Q: What does LDA on r²SCAN+rVV10 geometries give for an m-HfO2 (-111) slab in vacuum (P21/c, 6 cation layers) (clean film with 1 Mg on the Hf sublattice and 1 O vacancy per cell (A = 44 Å²), Mg in the second-outermost cation layer) (remark: the same calculation in r2SCAN+rVV10 missed its lab check)?
A: The segregation energy from the film's middle (negative if favorable) is -0.282 eV per Mg.